Computed values

Within rev-vdW-DF2, orthorhombic tungsten molybdenum telluride (W3MoTe8) (Pmm2, orthorhombic) is found to have a lattice constant a of 3.536 Å, a lattice constant b of 14.09 Å and a lattice constant c of 6.126 Å.
Within PBE, a (11-20)-cut slab of chromium nickel telluride (CrNiTe2) (approximately 8 Å thick) is found to have a lattice constant a of 5.743 Å, a lattice constant b of 6.956 Å, a mean distance to the nearest neighbour of 2.588 Å and a height between the outermost atoms of 6.298 Å.